With harmonic transition-state theory on optB88-vdW//rev-vdW-DF2, we obtain for the reaction (CH3)2NNH2* → N(CH3)2* + NH2* on Ru(0001) precovered with 1.3 dmbd per nm² (1.59 nm² cell, dmbd: 2,3-dimethylbutadiene) (remark: the same calculation in rev-vdW-DF2 missed its lab check on clean surfaces' barriers; any barrier to entering the layer is left out; may be too fast, as any rise to the separated fragments isn't counted) a log10 γ (reaction probability per gas-phase collision with the surface, no blocking by the layer, 300 °C) of 0.0.